Computed values

| Compound | Space group | Functional | Result |
|---|---|---|---|
| α-strontium dibromide | - | DFT-HSE06 | theoretical band gap Eg 5.54 eV |
| Ga4ZnRu2Ge | P4_2/m, #84 | DFT-HSE06 | theoretical minimum direct band gap 1.15 eV; density ρ 7.37 g/cm^3; decomposition energy (negative if stable) 30 meV atom⁻¹ |
| BeAl2Se4 | I-42m | DD-r²SCANH with spin-orbit coupling | theoretical band gap Eg 3.79 eV |
| GaZnCd2Si2As5Se | P1, #1 | HSEsol | theoretical band gap Eg 1.79 eV |